Computed values

Within DFT (PBEsol), PdMn in P4/mmm (on the lattice of NiMn) is found to have a net magnetic moment μ of 2.12 μB/atom.